DFT results

[r2SCAN + spin-orbit coupling] ZnS [P3m1], electrons: S at carrier concentration 1e+19 cm⁻³ and T = 300 K = -114 uV/K, S at carrier concentration 1e+20 cm⁻³ and T = 300 K = -32 uV/K
[HSE06 + spin-orbit coupling] Al6(BO3)5F3 [P63/m], electrons: S at carrier concentration 1e+21 cm⁻³ and T = 300 K = -12 uV/K
[HSE06 + spin-orbit coupling] Ti2Pt2GaSb [I-42d], free carriers (electrons): S at carrier concentration 1e+18 cm⁻³ and T = 300 K = -630 uV/K, S at carrier concentration 1e+19 cm⁻³ and T = 300 K = -433 uV/K, S at carrier concentration 1e+20 cm⁻³ and T = 300 K = -252 uV/K, S at carrier concentration 1e+21 cm⁻³ and T = 300 K = -102 uV/K
[r2SCAN + spin-orbit coupling] NbNiB2 [Pnma], p-type carriers (remark: The undoped crystal's own electrons and holes change the coefficient by 10 μV/K or more up to 10²¹ per cm³ at 300 K, up to 10²¹ at 600 K and up to 10²¹ at 900 K, and the second set's often at heavier doping and lower temperature too. Those values, of which some even have their sign reversed, hang on the overlap, and on giving electrons and holes the same relaxation time. r2SCAN can close a real gap): S at carrier concentration 1e+20 cm⁻³ and T = 300 K = -1 uV/K
[HSE06 + spin-orbit coupling] CsSCN [Pnma], free carriers (electrons): S at carrier concentration 1e+18 cm⁻³ and T = 300 K = -618 uV/K, S at carrier concentration 1e+19 cm⁻³ and T = 300 K = -420 uV/K, S at carrier concentration 1e+20 cm⁻³ and T = 300 K = -226 uV/K, S at carrier concentration 1e+21 cm⁻³ and T = 300 K = -62 uV/K
[HSE06 + spin-orbit coupling] AlSe [P63/mmc], holes: S at carrier concentration 1e+21 cm⁻³ and T = 300 K = 30 uV/K
[HSE06 + spin-orbit coupling] Ba2TeSe3 [Immm], free carriers (electrons): S at carrier concentration 1e+18 cm⁻³ and T = 300 K = 0 uV/K, S at carrier concentration 1e+19 cm⁻³ and T = 300 K = 0 uV/K, S at carrier concentration 1e+20 cm⁻³ and T = 300 K = 1 uV/K
[HSE06 + spin-orbit coupling] Bi2TeI [R-3m], p-type carriers: S at carrier concentration 1e+21 cm⁻³ and T = 300 K = -1 uV/K
[r2SCAN + spin-orbit coupling] Mg2Ir5B2As [P4/mbm], p-type carriers (remark: The undoped crystal's own electrons and holes change the coefficient by 10 μV/K or more up to 10²¹ per cm³ at 300 K, up to 10²¹ at 600 K and up to 10²¹ at 900 K, and the second set's often at heavier doping and lower temperature too. Those values, of which some even have their sign reversed, hang on the overlap, and on giving electrons and holes the same relaxation time. r2SCAN can close a real gap): S at carrier concentration 1e+21 cm⁻³ and T = 300 K = -2 uV/K
[HSE06 + spin-orbit coupling] PbO2 [C2/m], holes: S at carrier concentration 1e+18 cm⁻³ and T = 300 K = 706 uV/K, S at carrier concentration 1e+19 cm⁻³ and T = 300 K = 508 uV/K, S at carrier concentration 1e+20 cm⁻³ and T = 300 K = 312 uV/K, S at carrier concentration 1e+21 cm⁻³ and T = 300 K = 143 uV/K
[HSE06 + spin-orbit coupling] LaCuSi [P63/mmc], p-type carriers: S at carrier concentration 1e+21 cm⁻³ and T = 300 K = -6 uV/K
[HSE06 + spin-orbit coupling] Cu2SnO3 [Imm2], p-type carriers: S at carrier concentration 1e+18 cm⁻³ and T = 300 K = -13 uV/K, S at carrier concentration 1e+19 cm⁻³ and T = 300 K = -11 uV/K, S at carrier concentration 1e+20 cm⁻³ and T = 300 K = 10 uV/K, S at carrier concentration 1e+21 cm⁻³ and T = 300 K = 63 uV/K
[HSE06 + spin-orbit coupling] HfSiTe [P4/nmm], free carriers (electrons): S at carrier concentration 1e+18 cm⁻³ and T = 300 K = -1 uV/K, S at carrier concentration 1e+19 cm⁻³ and T = 300 K = -1 uV/K, S at carrier concentration 1e+20 cm⁻³ and T = 300 K = -1 uV/K, S at carrier concentration 1e+21 cm⁻³ and T = 300 K = 0 uV/K
[HSE06 + spin-orbit coupling] Re2SbO6 [C2/c], holes: S at carrier concentration 1e+18 cm⁻³ and T = 300 K = -5 uV/K, S at carrier concentration 1e+19 cm⁻³ and T = 300 K = -5 uV/K, S at carrier concentration 1e+20 cm⁻³ and T = 300 K = -5 uV/K, S at carrier concentration 1e+21 cm⁻³ and T = 300 K = -3 uV/K
[r2SCAN + spin-orbit coupling] Ca3B2S6 [C2/c], p-type carriers: S at carrier concentration 1e+21 cm⁻³ and T = 300 K = 62 uV/K
[HSE06 + spin-orbit coupling] 51R-SiC, free carriers (electrons): S at carrier concentration 1e+18 cm⁻³ and T = 300 K = -458 uV/K, S at carrier concentration 1e+19 cm⁻³ and T = 300 K = -260 uV/K, S at carrier concentration 1e+20 cm⁻³ and T = 300 K = -75 uV/K, S at carrier concentration 1e+21 cm⁻³ and T = 300 K = -40 uV/K